Calculated properties

compound  case  functional  remark  result
extra carbon atom in an interstitial position near the SiO2/SiC(1-100) boundary (4H polytype)  host: amorphous SiO2, depth from interface 2: 1.0 Å, coordination at charge +2: 1 C + 3 Si, at charge -2: 1 C + 2 Si  hybrid DFT (HSE06)  one site in one model; its depth differs with its charge  net spin magnetic moment in charge state -2 0.00 μ_B; distance from the C atom to its nearest bonded neighbour, C, charge state -2 1.360 angstrom; IAO-based partial atomic charge on C at total charge -2 -0.68 e
an N vacancy with added H near the interface of Al2O3 on GaN(0001)  1.5 Å into the GaN from interface 1, the Ga face, (0001), of GaN against Al2O3  hybrid DFT (HSE06)  one site in one model  net spin magnetic moment in charge state +1 1 μ_B; nearest-neighbor distance of the H atom, to Ga, charge state +1 1.715 angstrom; IAO-based partial atomic charge on H at total charge +1 -0.16 e; highest Hirshfeld atomic spin density, on Ga, q = +1 0.24 μ_B
O vacancy plus N close to the interface between Al2O3 and the (0001) face of Al0.25Ga0.75N  1.1 Å into amorphous Al2O3 from interface 2 (N face, (000-1), of Al0.25Ga0.75N)  hybrid DFT (HSE06)  one site in one model  net spin magnetic moment in charge state 0 1 μ_B; nearest-neighbor distance of the N atom, to Al, charge state 0 1.854 angstrom; IAO-based partial atomic charge on N at total charge 0 -0.74 e; highest Hirshfeld atomic spin density, on N, q = 0 0.73 μ_B
substitutional Zn replacing the dangling-bond Al of the N3 back-bonded site near a Si3N4–polar Al0.25Ga0.75N interface  in Al0.25Ga0.75N, 0.7 Å from the metal-polar Al0.25Ga0.75N(0001)/Si3N4 interface (no. 1)  hybrid DFT (HSE06)  one site in one model  net spin magnetic moment in charge state -2 0.00 μ_B; nearest-neighbor distance of the Zn atom, to N, charge state -2 2.112 angstrom; IAO-based partial atomic charge on Zn at total charge -2 1.10 e
V_O + H near the interface of m-HfO2(001) on amorphous SiO2  2.5 Å inside the m-HfO2 layer, measured from interface 1  hybrid DFT (HSE06)  one site in one model; the passivant doesn't stay bonded at the defect; its depth differs with its charge  net spin magnetic moment in charge state +3 0.00 μ_B; nearest-neighbor distance of the H atom, to O, charge state +3 0.978 angstrom; IAO-based partial atomic charge on H at total charge +3 0.40 e
O vacancy close to the o-Hf0.5Zr0.5O2(100)/a-Al2O3 heterointerface  distance to interface 2 = 2.9 Å, in a-Al2O3, Al coordination number 3  hybrid DFT (HSE06)  one site in one model  net spin magnetic moment in charge state +2 0.00 μ_B; minimum Al–Al distance across the vacancy (q = +2) 3.36 angstrom